{"compound": "MgY2Sc", "space_group": "P4mm", "system": "neutral Mg interstitial, supercell of 32 atoms", "method": "PBEsol", "electronic DOS in a window of about ±0.4 eV centered on the Fermi energy [states/eV per atom]": 1.270}
{"compound": "FeMn2S4", "space_group": "Cm", "method": "HSE06", "electronic DOS in a window of about ±0.4 eV centered on the Fermi energy [states/eV per atom]": 0.038, "near-EF spin polarization [%]": 6.73, "maximum site-projected spin moment [Bohr magnetons]": 4.396}
{"compound": "SrMg2SnSi", "space_group": "I4mm", "system": "(100) face, 6.9 Å slab", "method": "r2SCAN", "electronic DOS in a window of about ±0.2 eV centered on the Fermi energy [states/eV per atom]": 0.487}
{"compound": "Li5CuO4", "space_group": "C2/m", "system": "neutral Li on the Cu site, 40-atom supercell, elemental reference states", "method": "r2SCAN", "remark": "doubtful", "E_form [eV]": 1.16}
{"compound": "TiTa4Nb5", "space_group": "P4/mmm", "method": "PBEsol", "electronic DOS in a window of about ±0.2 eV centered on the Fermi energy [states/eV per atom]": 1.599}
{"compound": "Sc3NiAu2", "space_group": "P4/mmm", "system": "Cu dopant on an Au site, 1 in every 8 substituted", "method": "r2SCAN+SOC", "ΔE_sub [eV]": 1.16}
{"compound": "Y8Ge5S", "space_group": "I-4", "system": "Sb dopant on a Ge site (site 2 of 2), 1 in every 10 substituted", "method": "r2SCAN+SOC", "remark": "doubtful: it includes the strain energy of another functional's geometry", "ΔE_sub [eV]": -0.25}
{"compound": "Ca3PdZn8", "space_group": "C2/m", "system": "(100) face, 4.4 Å slab", "method": "r2SCAN", "surface energy per unit area [J m⁻²]": 0.89}
{"compound": "SrPd2ZnAl", "space_group": "I-4m2", "system": "(100) face, 4.2 Å slab", "method": "PBEsol", "electronic DOS in a window of about ±0.2 eV centered on the Fermi energy [states/eV per atom]": 0.331}
{"compound": "AgS2", "space_group": "Pa-3", "system": "(001) face, 6.1 Å slab", "method": "HISS+SOC", "calculated band gap [eV]": 0.00}
{"compound": "HfGaAl", "space_group": "P4/nmm", "system": "(001) surface, 20.9 Å film", "method": "HSE06", "calculated band gap [eV]": 0.00}
{"compound": "pyrite PtN2", "system": "vanadium dopant on a Pt site, 1 in every 8 substituted", "method": "r2SCAN+rVV10", "remark": "doubtful: the moment doesn't fit the electron count, so bands are partly filled on this k-mesh", "total magnetization of the cell [Bohr magnetons]": 1.296, "maximum site-projected spin moment [Bohr magnetons]": 1.548}